Crystal	Symmetry	Method	Mixing enthalpy with respect to Pmm2 Ba3SnTe4 and Pmm2 Sr3SnTe4 [meV atom⁻¹]
Ba3Sr3Sn2Te8	Pm	HSE	15.00